Calculations on tetragonal strontium molybdate in I4₁/amd with HSE yield an elastic constant C33 of 144.2 GPa, an elastic constant C44 of 23.40 GPa, a Poisson's ratio (Hill average) of 0.336, a longitudinal speed of sound in a polycrystal of 4.824 km/s, a transverse speed of sound in a polycrystal of 2.399 km/s and an elastic Debye temperature of 312.4 K. When SrMoO4 (I41/a) is measured, the Poisson's ratio is 0.3, the longitudinal speed of sound is 5.079 km/s (Hill average from single-crystal elastic constants, ultrasonic pulse) and the transverse speed of sound is 2.712 km/s (Hill average from single-crystal elastic constants, ultrasonic pulse). When SrMoO4 (scheelite, I41/a) is measured, the Debye temperature is 252 K (from elastic constants).
With r²SCAN, we obtain for lonsdaleite (carbon) an elastic constant C33 of 1353 GPa, an elastic constant C44 of 486.1 GPa, a Poisson's ratio (Hill average) of 0.064, a Vickers hardness (empirical estimate) of 83.69 GPa, a longitudinal speed of sound in a polycrystal of 18.39 km/s and a transverse speed of sound in a polycrystal of 12.55 km/s. Experiment gives C (diamond, Fd-3m) a Poisson's ratio of 0.07 (indenter), a Vickers hardness of 100 GPa (nominal value) and a transverse speed of sound of 12.8 km/s. Experiment gives C60 (3D-polymerized fullerite) a longitudinal speed of sound of 18.4 km/s (ultrahard, quenched after synthesis at 13 GPa and 1770 K, acoustic microscopy).
Calculations on trigonal Na₂ThAs₂ in P3̄m1 with GGA-PBEsol yield an elastic constant C33 of 56.38 GPa, an elastic constant C44 of 27.20 GPa, a Poisson's ratio (Hill average) of 0.243, a longitudinal speed of sound in a polycrystal of 3.857 km/s, a transverse speed of sound in a polycrystal of 2.247 km/s and an elastic Debye temperature of 251.0 K.
With HISS, we obtain for tetragonal MgCdSe₂ in P4/mmm an elastic constant C33 of 124.5 GPa, an elastic constant C44 of 39.35 GPa, a Poisson's ratio (Hill average) of 0.266, a longitudinal speed of sound in a polycrystal of 4.698 km/s, a transverse speed of sound in a polycrystal of 2.654 km/s and an elastic Debye temperature of 315.0 K.
Calculations on ZrV2N in P4/nmm with GGA-PBEsol yield an elastic constant C33 of 366.3 GPa, an elastic constant C44 of 32.26 GPa and a Poisson's ratio (Hill average) of 0.350.
With GGA-PBEsol, we obtain for hexagonal Ba₅Ga₆ in P6̄m2 (using the Ba₅Al₆ cell parameters) an elastic constant C33 of 45.78 GPa, an elastic constant C44 of 14.79 GPa, a Poisson's ratio (Hill average) of 0.211, a longitudinal speed of sound in a polycrystal of 2.959 km/s, a transverse speed of sound in a polycrystal of 1.790 km/s and an elastic Debye temperature of 187.7 K.
Calculations on tetragonal Ba₆MgHg in I4/mmm with GGA-PBEsol yield an elastic constant C33 of 18.34 GPa, an elastic constant C44 of 10.00 GPa, a Poisson's ratio (Hill average) of 0.212, a longitudinal speed of sound in a polycrystal of 2.308 km/s, a transverse speed of sound in a polycrystal of 1.395 km/s and an elastic Debye temperature of 126.7 K.
Calculations on rhombohedral silver gallium sulfide in R3̄m with r²SCAN yield an elastic constant C33 of 264.1 GPa, an elastic constant C44 of 2.22 GPa and a Poisson's ratio (Hill average) of 0.392. Measurements on AgGaS2 (I-42d) find a Poisson's ratio of 0.37.
Calculations on Ca2Au3Ga in R-3m (on the lattice of Ca2Pd3Ga) with HSE yield an elastic constant C33 of 206.2 GPa, an elastic constant C44 of 32.97 GPa, a Poisson's ratio (Hill average) of 0.362, a longitudinal speed of sound in a polycrystal of 3.976 km/s, a transverse speed of sound in a polycrystal of 1.848 km/s and an elastic Debye temperature of 232.0 K.
Calculations on tetragonal LiCu₈ in I4/mmm with GGA-PBEsol yield an elastic constant C33 of 178.4 GPa, an elastic constant C44 of 79.93 GPa, a Poisson's ratio (Hill average) of 0.331, a longitudinal speed of sound in a polycrystal of 5.009 km/s, a transverse speed of sound in a polycrystal of 2.517 km/s and an elastic Debye temperature of 374.1 K.
With GGA-PBEsol, we obtain for tetragonal Nb₄Fe₂NiPtSn₄ in I4̄ an elastic constant C33 of 289.4 GPa, an elastic constant C44 of 68.80 GPa, a Poisson's ratio (Hill average) of 0.309, a longitudinal speed of sound in a polycrystal of 5.361 km/s, a transverse speed of sound in a polycrystal of 2.817 km/s and an elastic Debye temperature of 358.2 K.
Calculations on hexagonal CoNiPt₂ in P6̄m2 with GGA-PBEsol yield an elastic constant C33 of 398.6 GPa, an elastic constant C44 of 72.52 GPa, a largest spin moment on one atom of 1.950 μB, a Poisson's ratio (Hill average) of 0.334, a longitudinal speed of sound in a polycrystal of 4.848 km/s and a transverse speed of sound in a polycrystal of 2.420 km/s.
Calculations on La2PdNiSb2 in P-6m2 with HSE yield an elastic constant C33 of 110.0 GPa, an elastic constant C44 of 40.56 GPa, a Poisson's ratio (Hill average) of 0.305, a longitudinal speed of sound in a polycrystal of 4.215 km/s, a transverse speed of sound in a polycrystal of 2.231 km/s and an elastic Debye temperature of 255.6 K.
Calculations on trigonal V₃MoN₂ in P3m1 with GGA-PBEsol yield an elastic constant C33 of 446.3 GPa, an elastic constant C44 of 112.4 GPa, a Poisson's ratio (Hill average) of 0.280, a longitudinal speed of sound in a polycrystal of 7.876 km/s, a transverse speed of sound in a polycrystal of 4.355 km/s and an elastic Debye temperature of 654.4 K.
With r²SCAN, we obtain for YAg2Ga2 in I4/mmm an elastic constant C33 of 128.5 GPa, an elastic constant C44 of 37.02 GPa, a Poisson's ratio (Hill average) of 0.349, a longitudinal speed of sound in a polycrystal of 4.187 km/s, a transverse speed of sound in a polycrystal of 2.014 km/s and an elastic Debye temperature of 250.3 K.
With rVV10, we obtain for trigonal Hf₄ZrS₈Te₂ in P3m1 an elastic constant C33 of 42.56 GPa, an elastic constant C44 of 9.66 GPa and a Poisson's ratio (Hill average) of 0.246.